DFT results

According to r2SCAN, Ba incorporated on the La sublattice (BaLa) in tetragonal La2PdCu3As4 (P-4m2, no. 115) (1 in 8) has a substitution energy of 0.90 eV.

At the r²SCAN+D3(BJ)-ATM level, a neutral vacant Te site (VTe) in rhombohedral Y8Si3Te3Se (R-3m, no. 166) (30-atom cell, from the pure elements) shows a formation energy of 4.29 eV.

According to PBEsol, the (11-20) surface of Mn2AuN (R-3m) (7.2 Å film) has a work function of 4.43 eV.

At the HSE06 level, a (010) thin film of MgHgS2 (about 9 Å thick (on the ordered crystal's own axes), with Cd for the outermost Hg) shows an ionization potential of 6.53 eV.

According to r²SCAN+SOC, tetragonal CaMgYZn (P4mm, no. 99) has a density of states within about 0.2 eV of the Fermi level of 0.755 states/eV per atom and a mean Fermi velocity of 3.283 10⁵ m/s.

At the BEEF-vdW level, hexagonal Ti3PdPt2In3 (P-6, no. 174) (remark: doubtful: the cell and its end members may not have kept one structure) shows an energy of mixing from TiPdIn and TiPtIn in the P-62m structure of 9.940 meV/atom.

At the HSE06 level, the (100) surface plane of perovskite LaVO3 (Pnma, no. 62) (11.0 Å film) (remark: not the ground state) shows a magnetic moment of 0.40 μB/atom.

According to r²SCAN+D3(BJ), a neutral S-on-Mo antisite (next to 4 S and 2 Se) in MoVS2Se2 (Pm) (24-atom cell, from the pure elements) has a formation energy of 5.78 eV.

According to r2SCAN, a neutral Ni vacancy (site 3 of 4) in Fe4CoNi7 (P-1) (24-atom cell) has a mean outward shift of the defect site's first shell of neighbours of -0.022 Å and a largest shift of a host atom of 0.063 Å.

According to PBEsol, Zn substituting for Pt in WPt4 (C2/m) (1 in 24) has a substitution energy of -0.49 eV.

At the r2SCAN level, Ti incorporated on the In sublattice (TiIn) in monoclinic InGa3As2Sb2 (C2, no. 5) (1 in 4) shows a substitution energy of 0.44 eV.

According to r2SCAN, rhombohedral LaScSe2 (R-3m, no. 166) has a density of states within about 0.2 eV of the Fermi level of 0.581 states/eV per atom and a mean Fermi velocity of 5.479 10⁵ m/s.

At the r²SCAN+rVV10 level, a neutral La vacancy in LaMnO3 (Pnma) (40-atom cell, from the pure elements) shows a formation energy of 7.61 eV.

At the SevenNet-0 (machine-learned potential) level, monoclinic OsRh4 (C2/m, no. 12) shows a shear modulus (Hill average) of 59.77 GPa, a Young's modulus (Hill average) of 166.6 GPa, an elastic constant C11 of 369.2 GPa, an elastic constant C12 of 227.7 GPa, an elastic constant C13 of 205.2 GPa and an elastic constant C33 of 345.7 GPa.

According to PBEsol, a neutral Zn-on-Cd antisite defect (ZnCd) (site 2 of 2) in orthorhombic CdZnSeTe (I212121, no. 24) (32-atom cell) has a calculated widest gap near the Fermi level of 0.720 eV and a calculated gap between filled and empty levels of 0.720 eV.

According to HSE06, the (11-20) surface of BaSrSbI (R3m) (7.3 Å film) has an electron affinity of 2.39 eV.